DFT results

Task: estimate the r2SCAN meta-GGA result for AgSc3As2Se2 in P-4m2.
Answer: volume 28 Å³/atom

Q: What does SevenNet-0 (machine-learned potential) give for tetragonal Ga2NbTiAs2 in P4mm (remark: without LO-TO splitting)?
A: The highest zone-center phonon frequency is 282 cm-1.

Task: estimate the MACE-MPA-0 (machine-learned potential) result for hexagonal Ga2CuAgO4 in P-6m2 (under 3 GPa).
Answer: volume 12 Å³/atom

Task: estimate the HSE12s result for trigonal Al3GaN2P2 in P3m1 ((0001) biaxial strain, ε∥ = +4.5%, ε⊥ = 0).
Answer: calculated band gap 0.3 eV

Q: What does mTASK give for Na2HOCl in P21/m (remark: doubtful)?
A: The hole mass (harmonic mean over directions) is 3.430 m_e.

Task: estimate the BLYP result for cubic Ba3GeO5 in P-43m.
Answer: Poisson's ratio (Hill average) 0.351, longitudinal speed of sound in a polycrystal 4.288 km/s, transverse speed of sound in a polycrystal 2.054 km/s and elastic Debye temperature 251.7 K

Task: estimate the HSE06 hybrid DFT result for tetragonal NbAgNa2O4 in I-42m.
Answer: calculated band gap 3.4 eV

Task: estimate the MACE-MPA-0 (machine-learned potential) result for tetragonal Cu5Cr in P4/mmm (remark: not the ground state).
Answer: volume 12 Å³/atom

Task: estimate the HSE06 hybrid DFT result for orthorhombic LiK2CsCl4 in Cmmm (remark: doubtful: the cell and its end members may not have kept one structure).
Answer: energy of mixing from CsK3Cl4 and CsLi3Cl4 in the Cmmm structure -1.476 meV/atom

Task: estimate the DFT-LDA result for NbAu2 in P6/mmm.
Answer: density of states within about 0.4 eV of the Fermi level 0.347 states/eV per atom

Task: estimate the AM05 result for trigonal Be8SeO7 in P3m1.
Answer: hole mass (harmonic mean over directions) 0.763 m_e

Task: estimate the r2SCAN+D3(BJ)-ATM result for Ti4TaWAl6 in C2/m.
Answer: formation energy -0.4 eV/atom

Q: What does DFT (PBEsol) give for trigonal CdLiRbO2 in P3m1?
A: The bulk modulus is 62 GPa.

Task: estimate the DFT (PBEsol) result for rhombohedral GaCuCaBa in R3m.
Answer: formation energy -0.2 eV/atom

Q: What does r2SCAN meta-GGA give for rhombohedral Ag3Li3Sb2O8 in R3?
A: The formation energy is -1.2 eV/atom.

Task: estimate the MACE-MPA-0 (machine-learned potential) result for Ru3CuAl2 in P4/mmm.
Answer: shear modulus (Hill average) 106.7 GPa, Young's modulus (Hill average) 273.0 GPa, elastic constant C11 316.3 GPa, elastic constant C12 147.7 GPa, elastic constant C13 156.8 GPa and elastic constant C33 307.5 GPa

Q: What does DFT (PBEsol) give for antiperovskite AlCo3C?
A: The lowest optical phonon at the zone centre (negative if imaginary) is 188.8 cm⁻¹.

Q: What does SevenNet-0 (machine-learned potential) give for hexagonal ordered Rb0.5Li0.5O in P63/mmc?
A: The formation energy is -1.2 eV/atom.

Q: What does optB88-vdW give for tetragonal Ag2YSr in P4/mmm (remark: doubtful: the average over energy may be far from the value at the Fermi level itself, and can even change the other way)?
A: The density of states within about 0.2 eV of the Fermi level is 0.784 states/eV per atom.

Task: estimate the SevenNet-l3i5 (machine-learned potential) result for trigonal InAuSb in P3m1.
Answer: elastic constant C11 42.06 GPa, elastic constant C12 44.66 GPa, elastic constant C13 37.13 GPa, elastic constant C33 54.32 GPa and elastic constant C44 -2.75 GPa

Task: estimate the PET-OMat-S+D3(BJ) (machine-learned potential) result for monoclinic TiZr2S3H3Br3 in Cm.
Answer: formation energy -1.3 eV/atom

Task: estimate the WC result for TaNbWRu3 in Pm (remark: doubtful: it includes the strain energy of another functional's geometry).
Answer: formation energy -0.2 eV/atom

Q: What does r2SCAN meta-GGA give for C2H3HgClN in P21/m (remark: doubtful: it includes the strain energy of another functional's geometry)?
A: The formation energy is 0.0 eV/atom.

Task: estimate the SevenNet-0+D3(BJ) (machine-learned potential) result for rhombohedral AuRb2Cs3Sb2 in R-3m.
Answer: formation energy -0.5 eV/atom